* Si3CGe2 in I-4m2: optPBE-vdW density of states within about 0.2 eV of the Fermi energy 0.052 states/eV per atom
* InAl4Sb5 in No. 8: r²SCAN average distance between Sb and its 4 nearest neighbours 2.707 Å
* LiPN2 in No. 122: PET-OMAD-S (machine-learned potential) single-crystal elastic constant C44 147.8 GPa, Poisson's ratio from the Hill-averaged bulk and shear moduli 0.203, speed of sound (longitudinal, polycrystalline) 9.517 km s⁻¹, polycrystalline transverse sound velocity 5.809 km s⁻¹, elastic-constant Debye temperature T_D 906.8 K
* Pb5SnS5Te in No. 156: GGA-PBEsol (remark: without LO-TO splitting) highest phonon wavenumber at q = 0 (without LO–TO splitting) 236 cm⁻¹
* KClF6 in No. 148: SevenNet-l3i5 (machine-learned potential) (remark: doubtful) arithmetic mean of the Voigt and Reuss shear moduli 9.94 GPa, Hill-averaged Young's modulus 25.86 GPa, single-crystal elastic constant C11 30.86 GPa, single-crystal elastic constant C12 15.64 GPa, single-crystal elastic constant C13 14.00 GPa, single-crystal elastic constant C33 49.47 GPa
* AgIn3P2Te2 in No. 115: r²SCAN volume per atom 29.6 Å^3/atom
* trigonal Ge2Bi2Te5: rVV10 calculated E_g 0.57 eV
* Al2PSb in No. 166: BEEF-vdW E_form -0.10 eV atom⁻¹